[MACE-MPA-0 (machine-learned potential)] MgHf2Ti (P4/mmm): shear modulus (Hill average) = 39.72 GPa, Young's modulus (Hill average) = 104.1 GPa, elastic constant C11 = 170.1 GPa, elastic constant C12 = 24.72 GPa, elastic constant C13 = 75.94 GPa, elastic constant C33 = 132.2 GPa
[PET-OMAD-S (machine-learned potential)] Hf2TiPt9 (P-3m1, no. 164), -1.5% biaxial strain parallel to (0001): lowest optical phonon at the zone centre (negative if imaginary) = 79.32 cm⁻¹
[DFT-LDA] SrMgBeN2 (I4mm, no. 107): energy of formation = -0.87 eV/atom
[TASK] 1T-tin(IV) selenide: theoretical smallest direct gap = 1.907 eV; vs experiment: smallest direct gap 1.62 eV (CdI2 type (C6), direct transition, optical absorption)